compound & symmetry & functional & T$_c$ assuming an effective Coulomb repulsion μ* of 0.10 [K] & T$_c$ assuming an effective Coulomb repulsion μ* of 0.16 [K] \\
\hline
SnLu$_3$C & Pm$\bar{3}$m, #221 & PBEsol with spin–orbit coupling & 0.00 & 0.00 \\
Cu$_2$SrSi$_2$ & I4/mmm, #139 & DFT-r2SCAN & 0.00 & 0.00 \\
Ti$_2$CN & P4/mmm, #123 & DFT-r2SCAN & 4.6 & 1.2 \\
Ru$_2$SrP$_2$ & I4/mmm, #139 & DFT-r2SCAN & 0.00 & 0.00 \\